DFT results

crystal & system & functional & remark & result \\
\hline
pseudomorphic Si$_{0.5}$Ge$_{0.5}$/Si(001) & Ge atom (bonded to 2 Si at 2.42 Å and 1 Ge at 2.52 Å; 2.1 Å from the defect's centre; 0.8 Å into the Si0.5Ge0.5 from the interface) at a Ge vacancy (charge -1; spin moment 1 μB; 2.1 Å into the Si0.5Ge0.5 from the interface) in a stack & r²SCAN ΔSCF on HSE06 geometries & atoms' shifts narrowly missed their lab check; one small model of the interface; the mean of any spin-split line & core-level Ge 2p binding-energy shift (relative to the mean line inside the Si0.5Ge0.5 without the defect) -0.83 eV \\
germanium (Ge) & Ga-vacancy complex (V$_{\mathrm{Ge}}$–Ga$_{\mathrm{Ge}}$), at the measured lattice, charge -1, atom: Ge with 1 Ga at 2.42 Å and 3 Ge at 2.44 to 2.47 Å, 2.4 Å from the defect & HSE06 ΔSCF on r²SCAN geometries & such values missed their lab check; the ground state's spin is unsure; one k-point can split like atoms by about 0.3 eV & core-level Ge 2p binding-energy shift (relative to the perfect crystal) -0.42 eV \\